First-principles data

crystal, symmetry, system, theory, remark, result
"adsorbed HI on NiSi(111) (mixed Ni/Si termination, I precoverage 6.0 nm⁻²)", -, slab cell with a surface area of 1.16 nm², rev-vdW-DF2, an adsorbed state may be short-lived, intra-adsorbate I–H bond length 1.65 Å
amorphous InGaZnO4 with 6.9 OH per nm², -, "loss peak (mostly the O-H stretch of OH bonded to Ga) in the infrared difference spectrum (after less before, reacting groups only, field normal to the surface, 20 cm-1 line width) of the step O-H* + WF6 → O-WF5* + HF, 1.2 nm² cell", r2SCAN+rVV10, "such values missed their lab check in r2SCAN+rVV10; one small patch, and a learned potential made the glass; the product may have lower forms", harmonic frequency 3814 cm⁻¹
ordered Hf0.5Zr0.5O2, "Pc, monoclinic", "C_O center, O site, 2 Hf + 2 Zr neighbours at a mean 2.19 Å, net moment 1 μB at charge -1 and 0 μB at charge -2", HISS, one charge is never the lowest (negative U); this method missed its lab check, (-/2-) double acceptor level above the valence band 3.63 eV; (-/2-) double acceptor level below the conduction band 2.86 eV
clean W(110), -, "Al atom (bonded to O and 2 C, and to 2 W of the surface) of intact adsorbed AlMe2(OiPr), coverage = 0.88/nm2", PBEsol ΔSCF on r2SCAN+rVV10 geometries, "not checked against measurements; at best metastable, as a reacted form is lower", "core-level Al 2p3/2 binding-energy shift (relative to Al bonded to O and 2 C in gaseous AlMe2(OiPr), after adding the adsorbate-free surface's work function) -1.75 eV"